{"compound": "low-density amorphous structure of InGaZnO4 at 5.53 grams per cubic centimetre", "system": "In atom (bonded to 5 O; 3.76 Å from the defect) at an O vacancy holding one H (charge -1; as H on metal; the missing O was bonded to 2 In and 1 Ga; nearest metals In at 1.4 Å, In at 2.1 Å, Ga at 2.7 Å, Ga at 3.2 Å and Zn at 3.2 Å)", "method": "LAK on r²SCAN geometries", "remark": "such values missed their lab check, which had only other elements; a learned potential made the glass; it may ionize in a larger cell; metals trap two of the electrons, and in HSE06 such forms are almost never as stable as charge +1", "indium-115 quadrupolar coupling C_Q [MHz]": -229}
{"compound": "amorphous oxide with a metal composition of In:Ga:Zn = 3:1:1", "system": "In atom (bonded to 5 O; to 4 O without the defect; 3.33 Å from the defect) at interstitial H (charge -1; as H on metal; nearest metals Zn at 1.7 Å, In at 1.9 Å, In at 3.0 Å, In at 3.3 Å and Ga at 3.4 Å)", "method": "HSE06 on r²SCAN geometries", "remark": "such values missed their lab check, which had only other elements; a learned potential made the glass; usually not the lowest form at this charge", "indium-115 quadrupolar coupling C_Q [MHz]": 274}
{"compound": "amorphous In-Ga oxide (In:Ga = 1:1)", "system": "In atom (bonded to 5 O; 2.32 Å from the defect) at an O vacancy (charge +2; the missing O was bonded to 3 In; nearest metals In at 1.9 Å, In at 2.3 Å, In at 2.4 Å, In at 3.1 Å and Ga at 3.2 Å)", "method": "DFT (r2SCAN)", "remark": "such values missed their lab check, which had only other elements; a learned potential made the glass", "indium-115 quadrupolar coupling C_Q [MHz]": 175, "electric field gradient asymmetry parameter": 0.86}
{"compound": "amorphous oxide with a metal composition of In:Ga:Zn = 4:2:3", "system": "In atom (bonded to 5 O; 2.96 Å from the defect) at interstitial H (charge -1; as H on metal; nearest metals In at 1.9 Å, In at 2.1 Å, In at 3.0 Å, Zn at 3.3 Å and Ga at 3.6 Å)", "method": "DFT (r2SCAN)", "remark": "such values missed their lab check, which had only other elements; a learned potential made the glass; usually not the lowest form at this charge", "indium-115 quadrupolar coupling C_Q [MHz]": 205, "electric field gradient asymmetry parameter": 0.77}
{"compound": "amorphous oxide with a metal composition of In:Ga:Zn = 3:1:2", "system": "In atom (bonded to 6 O; 3.67 Å from the defect) at interstitial H (charge -1; as H on metal; nearest metals In at 1.8 Å, Ga at 2.2 Å, Zn at 2.3 Å, In at 3.1 Å and In at 3.3 Å)", "method": "DFT (r2SCAN)", "remark": "such values missed their lab check, which had only other elements; a learned potential made the glass; usually not the lowest form at this charge; the sign means little, as η is near 1", "indium-115 quadrupolar coupling C_Q [MHz]": 194, "electric field gradient asymmetry parameter": 0.93}
{"compound": "amorphous oxide with a metal composition of In:Ga:Zn = 10:1:1", "system": "In atom (bonded to 5 O; 3.51 Å from the defect) at an O vacancy holding one H (charge -1; as H on metal; the missing O was bonded to 3 In; nearest metals Ga at 1.6 Å, In at 2.1 Å, In at 2.1 Å, In at 2.2 Å and In at 3.9 Å)", "method": "DFT (r2SCAN)", "remark": "such values missed their lab check, which had only other elements; a learned potential made the glass; it may ionize in a larger cell; metals trap two of the electrons, and in HSE06 such forms are almost never as stable as charge +1", "indium-115 quadrupolar coupling C_Q [MHz]": 187, "electric field gradient asymmetry parameter": 0.79}
{"compound": "amorphous indium gallium oxide with an atomic In:Ga ratio of 1:2", "system": "In atom (bonded to 5 O; 3.56 Å from the defect) at an O vacancy holding two H (charge 0; as two H on metals; the missing O was bonded to 4 Ga; nearest metals Ga at 1.6 Å, Ga at 2.1 Å, Ga at 2.3 Å, Ga at 2.3 Å and Ga at 3.2 Å)", "method": "HSE06 on r²SCAN geometries", "remark": "such values missed their lab check, which had only other elements; a learned potential made the glass", "indium-115 quadrupolar coupling C_Q [MHz]": -278}
{"compound": "amorphous In-Ga-Zn oxide (In:Ga:Zn = 2:2:1)", "system": "In atom (bonded to 6 O at 2.12 to 2.34 Å), defect-free, quenched sample 6", "method": "LAK on r²SCAN geometries", "remark": "such values missed their lab check, which had only other elements; a learned potential made the glass", "indium-115 quadrupolar coupling C_Q [MHz]": -136}
{"compound": "amorphous oxide with a metal composition of In:Ga:Zn = 2:1:1", "system": "In atom (bonded to 6 O at 2.06 to 2.53 Å), defect-free quenched configuration #6", "method": "LAK on r²SCAN geometries", "remark": "such values missed their lab check, which had only other elements; a learned potential made the glass", "indium-115 quadrupolar coupling C_Q [MHz]": -272}
{"compound": "amorphous form of In2O3", "system": "In atom (bonded to 6 O; 2.82 Å from the defect) at interstitial H (charge -1; as a hydroxyl; nearest metals In at 2.7 Å, In at 2.8 Å, In at 2.9 Å, In at 3.0 Å and In at 3.1 Å)", "method": "LAK on r²SCAN geometries", "remark": "such values missed their lab check, which had only other elements; a learned potential made the glass; it may ionize in a larger cell; metals trap two of the electrons, and in HSE06 such forms are almost never as stable as charge +1", "indium-115 quadrupolar coupling C_Q [MHz]": -288}
{"compound": "amorphous oxide with a metal composition of In:Ga:Zn = 5:1:3", "system": "In atom (bonded to 6 O; 3.65 Å from the defect) at interstitial H (charge -1; as a hydroxyl; nearest metals Zn at 2.4 Å, In at 2.6 Å, Zn at 2.6 Å, In at 2.7 Å and Zn at 2.9 Å)", "method": "DFT (r2SCAN)", "remark": "such values missed their lab check, which had only other elements; a learned potential made the glass; it may ionize in a larger cell; metals trap two of the electrons, and in HSE06 such forms are almost never as stable as charge +1; includes a lasting rearrangement of the glass", "indium-115 quadrupolar coupling C_Q [MHz]": -180, "electric field gradient asymmetry parameter": 0.69}
{"compound": "amorphous indium zinc oxide with an atomic In:Zn ratio of 1:2", "system": "In atom (bonded to 5 O at 2.06 to 2.23 Å), defect-free quenched configuration #2", "method": "r²SCAN with semicore states", "remark": "such values missed their lab check, which had only other elements; a learned potential made the glass", "indium-115 quadrupolar coupling C_Q [MHz]": -127}
{"compound": "amorphous In-Ga-Zn oxide (In:Ga:Zn = 4:1:1)", "system": "In atom (bonded to 5 O and 1 H; to 5 O without the defect; 2.12 Å from the defect) at interstitial H (charge -1; as H on metal; nearest metals In at 1.8 Å, In at 2.1 Å, Zn at 2.2 Å, Zn at 2.8 Å and Ga at 3.0 Å)", "method": "HSE06 on r²SCAN geometries", "remark": "such values missed their lab check, which had only other elements; a learned potential made the glass; the structure isn't a minimum in HSE06; usually not the lowest form at this charge", "indium-115 quadrupolar coupling C_Q [MHz]": -249}
{"compound": "amorphous In-Zn oxide (In:Zn = 2:1)", "system": "In atom (bonded to 5 O; 2.81 Å from the defect) at interstitial H (charge +1; as a hydroxyl; nearest metals In at 2.4 Å, In at 2.7 Å, In at 2.8 Å, In at 2.9 Å and In at 3.3 Å)", "method": "HSE06 on r²SCAN geometries", "remark": "such values missed their lab check, which had only other elements; a learned potential made the glass", "indium-115 quadrupolar coupling C_Q [MHz]": 165}
{"compound": "amorphous oxide with a metal composition of In:Ga:Zn = 1:2:1", "system": "In atom (bonded to 5 O; 3.55 Å from the defect) at an O vacancy holding two H (charge +2; as one H on metal and a hydroxyl; the missing O was bonded to 1 In, 2 Ga and 1 Zn; nearest metals Ga at 1.7 Å, Ga at 2.2 Å, In at 2.4 Å, Zn at 2.5 Å and Zn at 3.6 Å)", "method": "HSE06 on r²SCAN geometries", "remark": "such values missed their lab check, which had only other elements; a learned potential made the glass", "indium-115 quadrupolar coupling C_Q [MHz]": 245}
{"compound": "amorphous indium gallium oxide with an atomic In:Ga ratio of 3:1", "system": "In atom (bonded to 5 O at 2.13 to 2.20 Å), defect-free quenched configuration #1", "method": "DFT (r2SCAN)", "remark": "such values missed their lab check, which had only other elements; a learned potential made the glass", "indium-115 quadrupolar coupling C_Q [MHz]": 163, "electric field gradient asymmetry parameter": 0.62}